Computed values

According to r²SCAN+rVV10, the band of the Si-O stretch of OH bonded to Si (mixed with the motion of the slab's own bonds; the lower in wavenumber of 2 such; one mode per cell) at the reacting site after the step O-Hf(C5H5)(NMe2)2* → O-HfH(C5H5)(NMe2)* + MeN=CH2 (earlier: HfCp(NMe2)3 binds at O-H and loses NMe2 as HNMe2) on α-cristobalite SiO2(101) with 4.9 single silanols per nm² (1.6 nm² cell) (remark: such values missed their lab check in r2SCAN+rVV10; the product may have lower forms) has a harmonic wavenumber of 914 cm-1 and a harmonic wavenumber with D in place of H of 920 cm-1.
At the r²SCAN+rVV10 level, the band of the bend of GeH bonded to Ge and two Si (2 modes per cell) at the reacting site before the step Br* + H* → HBr(g) (at the two atoms of one dimer (Ge-Br and Ge-H)) on otherwise H-covered Si(001)-2×1 (2.4 nm² cell) shows a harmonic wavenumber (intensity-weighted mean) of 561 cm-1 and a harmonic wavenumber with D in place of H of 401 cm-1.